Simulation summary

Within PBEsol on HSE06 geometries, interstitial Al in alpha-Al2O3 [R-3c] (charge 0, spin 1/2, about C3 symmetry, nucleus: Al with 3 O at 1.81 Å, part of the defect and with the most spin) (remark: the state is in doubt; the isotropic part lacks core polarization) is found to have an isotropic hyperfine parameter a for ²⁷Al of 732 MHz and a ²⁷Al anisotropic hyperfine constant b (A∥ = a + 2b) of 31.0 MHz. Within r2SCAN on HSE06 geometries, Ge on Al's site in wurtzite AlN [P63mc] (charge 0, spin 1/2, about Cs symmetry, nucleus: Al with 4 N at 1.86 to 1.90 Å, 3.17 Å from the atom with the most spin, mean of 2 alike) (remark: this charge is never the stable one; rough, as it's sensitive to the k-mesh; the isotropic part lacks core polarization) is found to have an isotropic hyperfine parameter a for ²⁷Al of 12.2 MHz and a ²⁷Al anisotropic hyperfine constant b (A∥ = a + 2b) of 1.28 MHz.